Q: What does ωB97M-V/SMD//B3LYP-D4 give for the second transition state in the aqueous cleavage of the Si-O bond of Si(CH3)2F-OSiH3 (a cluster model of a low-k organosilicate) by water (3 further explicit waters, in pure water, associative path; at this point: H transfer)?
A: The Wiberg bond index of the Si–O bond to the leaving group is 0.50, the net atomic charge of the silicon centre from intrinsic atomic orbitals is 1.72 e and the charge of the departing O atom in the intrinsic atomic orbital basis is -1.02 e.

Task: estimate the HSE06 on r2SCAN geometries result for an O atom (bonded to 1 In, 1 Ga and 1 Zn; 2.82 Å from the defect) at an O vacancy holding one H (charge +1; as H on metal; the missing O was bonded to 1 In and 2 Ga; nearest metals Ga at 2.1 Å, In at 2.5 Å, Ga at 2.6 Å, Ga at 3.2 Å and Ga at 3.4 Å) in amorphous phase of In-Ga-Zn-O with 1:4:1 cation stoichiometry (remark: such values missed their lab check; a learned potential made the glass).
Answer: ¹⁷O C_Q 6.45 MHz

Task: estimate the r2SCAN+rVV10 result for the band of the C-C stretch of CH bonded to two C and Hf (mixed with the bend of CH bonded to two C and Hf; the higher in wavenumber of 2 such; 4 modes per cell) at the reacting site after the step O-Hf(C5H5)2Cl* + H2O → O-Hf(C5H5)2(OH)* + HCl (earlier: HfCp2Cl2 binds at O-H and loses Cl as HCl) on α-cristobalite SiO2(101) with 4.9 single silanols per nm² (1.6 nm² cell) (remark: not checked against measurements; the product may have lower forms).
Answer: infrared band strength per cell for out-of-plane polarisation 0.7 km/mol

Task: estimate the ωB97X-D3(BJ) result for the vapor-phase exchange reaction [Sc(N(CH<sub>3</sub>)<sub>2</sub>)3] + Al(CH<sub>3</sub>)<sub>3</sub> → [Sc(N(CH<sub>3</sub>)<sub>2</sub>)2(CH<sub>3</sub>)] + [Al(N(CH<sub>3</sub>)<sub>2</sub>)(CH<sub>3</sub>)<sub>2</sub>].
Answer: 298 K reaction entropy at 1 bar 6.2 J/(mol K) and zero-point energy correction to the reaction enthalpy 0.9 kJ/mol